DFT results

Crystal	Space group	Case	Functional	Calculated band gap E$_g$ [eV]
monoclinic MoS$_5$Se$_3$W$_2$Zr	Pm, #6	uniaxial strain ∥ [100]: +1%	rev-vdW-DF2	0.00